Calculated properties

## zinc-blende GaP in F-43m, Cd on Ga's site next to Zn on Ga's site, charge -1, spin 1/2, about Cs symmetry, nucleus: P with 4 Ga at 2.35 to 2.37 Å, 3.73 Å from the atom with the most spin, mean of 2 alike
HSE06 hybrid DFT results
remark: the isotropic part lacks core polarization
eigenvalue of A(³¹P) closest to zero: 0.74 MHz
³¹P A-tensor principal component of second-largest magnitude: 0.85 MHz
³¹P HFC Azz (principal value of largest magnitude): 36.2 MHz

## zinc-blende InP in F-43m, In on P's site, charge +2, spin 1, about C3v symmetry, nucleus: P with 4 In at 2.52 to 2.57 Å, 4.3 Å from the atom with the most spin, mean of 6 alike
HSE06 hybrid DFT results
remark: the ground state is unsure; the isotropic part lacks core polarization
eigenvalue of A(³¹P) closest to zero: 11.6 MHz
³¹P A-tensor principal component of second-largest magnitude: 12.3 MHz
³¹P HFC Azz (principal value of largest magnitude): 43.8 MHz

## zinc-blende SiGe in F-43m, P on Ge's site next to P on Si's site, an ordered alloy, charge +1, spin 1/2, about C3v symmetry, nucleus: P with 3 Ge at 2.38 Å and 1 P at 2.68 Å, part of the defect and with the most spin
HSE06 hybrid DFT results
remark: the isotropic part lacks core polarization
eigenvalue of A(³¹P) closest to zero: 1041 MHz
³¹P A-tensor principal component of second-largest magnitude: 1041 MHz
³¹P HFC Azz (principal value of largest magnitude): 1323 MHz